First-principles data

compound & space group & system & functional & remark & result \\
\hline
Cd4HgS5 & R3m & - & HSE06 & - & computed energy gap 1.5 eV \\
LiCuGa2O4 & P-6m2 & - & r2SCAN & - & frequency of the lowest Γ-point optical mode (negative values denote imaginary frequencies) -215.7 1/cm \\
BaPbTe2 & R3m & - & LDA & - & m$_{e}$* 0.23 m0 \\
CsOsF$_{6}$ & No. 148 & under uniaxial strain of +3% in the [1$\bar{1}$00] direction, other dimensions fixed & vdW-DF-cx & - & magnetization M 0.4 Bohr magnetons per atom \\
FeB-type TiSi & - & under biaxial strain of +1.6% in the (100) plane & r2SCAN & without LO-TO splitting & highest phonon wavenumber at q = 0 (without LO–TO splitting) 446 1/cm \\
RbK2ReO4 & I-4 & - & HSE06 & - & unit-cell edge length a 6.277 Å; c-axis length 8.077 Å; crystallographic density D$_{x}$ 4.319 g/cm³; nearest-neighbor distance averaged over all atoms 2.162 Å; smallest first-neighbour distance of rhenium 1.808 Å; longest Re bond length in the first coordination shell 1.808 Å \\
Be2TeO & Cmmm & - & r2SCAN & - & crystallographic density D$_{x}$ 4.659 g/cm³; nearest-neighbor distance averaged over all atoms 1.884 Å; unit-cell edge length a 7.489 Å; unit-cell edge length b 9.006 Å; c-axis length 3.416 Å; avg. distance from O to its 4 NNs 1.756 Å \\
MgZn$_{2}$SSe$_{2}$ & No. 156 & - & PBEsol & - & E$_{form}$ -0.7 eV atom⁻¹ \\
Cd$_{2}$RuZn$_{3}$ & No. 166 & - & PBEsol & - & average volume per atom 16 Å³/atom \\
La3Y3Bi3Te2Se & Cm & at 2 GPa & PBEsol & - & average volume per atom 30 Å³/atom \\
Li$_{2}$AcGaSe$_{3}$S & No. 8 & - & PET-OMat-S+D3(BJ) (machine-learned potential) & without LO-TO splitting & highest phonon wavenumber at q = 0 (without LO–TO splitting) 378 1/cm \\
ordered Mo$_{0.5}$W$_{2.5}$Pt & No. 12 & - & MACE-MPA-0 (machine-learned potential) & - & bulk modulus 263 GPa \\
SrCaBi$_{2}$F$_{10}$ & No. 5 & - & PET-MAD-S 1.6+D3(BJ) (machine-learned potential) & doubtful: the cell and its end members may not have kept one structure & E$_{mix}$ (ref. SrBiF$_{5}$ and CaBiF$_{5}$, both C2/c) 2.000 meV/atom \\
AuPd$_{2}$Al$_{4}$ & No. 65 & - & r2SCAN & - & crystallographic density D$_{x}$ 7.729 g/cm³; nearest-neighbor distance averaged over all atoms 2.580 Å; unit-cell edge length a 6.204 Å; unit-cell edge length b 8.525 Å; c-axis length 4.206 Å; mean bond length between the Au site and its 12 nearest neighbours 2.781 Å \\
SnPb$_{3}$S$_{3}$Se & No. 160 & - & r2SCAN & without LO-TO splitting & highest phonon wavenumber at q = 0 (without LO–TO splitting) 231 1/cm \\
HfNbMo & Imma & - & SevenNet-0 (machine-learned potential) & - & average volume per atom 19 Å³/atom \\
β-Co$_{2}$As$_{2}$O$_{7}$ & No. 12 & - & HSE06 & doubtful: two programs disagree under PBEsol & frequency of the lowest Γ-point optical mode (negative values denote imaginary frequencies) -336.0 1/cm \\
chalcopyrite In$_{0.5}$Ga$_{0.5}$Sb & - & - & r2SCAN & - & E$_{form}$ -0.2 eV atom⁻¹ \\
ordered GaP$_{0.2}$As$_{0.8}$ & No. 119 & - & GFN1-xTB (tight binding) & - & average volume per atom 24 Å³/atom \\
Cd$_{3}$HgS$_{2}$Te$_{2}$ & No. 156 & +1% axial strain in the [0001] direction & PBEsol & without LO-TO splitting & highest phonon wavenumber at q = 0 (without LO–TO splitting) 271 1/cm \\
BaPbZnO$_{2}$Br$_{2}$ & No. 8 & - & PBEsol & - & static k value 17 \\
ScInCdAl & No. 47 & - & r2SCAN & - & crystallographic density D$_{x}$ 6.144 g/cm³; nearest-neighbor distance averaged over all atoms 3.042 Å; unit-cell edge length a 4.271 Å; unit-cell edge length b 4.333 Å; c-axis length 4.369 Å; mean bond length between the Cd site and its 12 nearest neighbours 3.058 Å \\
Hf$_{2}$N$_{2}$S & No. 194 & - & r2SCAN & - & E$_{form}$ -2.0 eV atom⁻¹ \\
V$_{2}$Ir$_{3}$In & No. 123 & - & mBEEF & - & electronic DOS in a window of about ±0.4 eV centered on the Fermi energy 0.833 states/eV per atom \\